Calculated properties

[PBEsol on r²SCAN+rVV10 geometries] freestanding ZrO2 membrane with (010) faces and 6 cation layers, derived from the polar oIII polymorph (Pca2_1), c as the polar axis, uptake of 1 H2O per surface in a 27 Å² cell (remark: the same calculation in r2SCAN+rVV10 missed its lab check): γ_surf (mean of both faces, relative to the crystal and free H2O at 0 K) = 0.7 J m-2, energy of adsorption on the initially bare film, per H2O (negative when energetically favoured) = -1.731 eV
[r²SCAN on r²SCAN+rVV10 geometries] cubic HfO2 (111) slab model (space group P-43m, 5 cation layers, no substrate), at +3% biaxial strain, bare, held to its symmetry (remark: not checked against measurements; keeps its phase only while its symmetry is held): γ_surf (mean of both faces, relative to the equally strained crystal) = 1.5 J m-2, energy with respect to strain-free monoclinic bulk (P21/c) = 654.6 meV per cation, vacuum level offset ΔE_vac (positive polar face minus negative polar face) = 0.04 eV